DFT results

## BaLa2Cr2TiO9 (Cmmm)
r²SCAN+U results
magnetic moment: 0.00 μB per atom

## KYbV2O7 (C2)
PBEsol results
energy to lift an f electron into the empty bands, in the Hubbard-I limit: 6.7 eV

## TaSe2 (Pnnm)
PBE results
density: 8.29 g/cm³
energy above competing phases: 221 meV/atom
cohesive energy: 5.06 eV/atom
states at Fermi level: 0.63 per eV per atom
expt.: TaSe2 (2H, P63/mmc): density = 8.669 g/cm³

## Cs2HgCl4 (P21/m)
r²SCAN+rVV10 results
magnetic moment: 0.00 μB per atom

## K3AlSb2 (Ibam)
PBE results
magnetic moment: 0.00 μB per atom

## NiGaSi (I4/mmm)
r2SCAN results
formation energy: -0.34 eV per atom

## MgBi (P-3m1)
r²SCAN+rVV10 results
volume: 30.9 Å³ per atom

## SrMnSi2O6 (C2/c)
r²SCAN+U results
formation energy: -3.04 eV per atom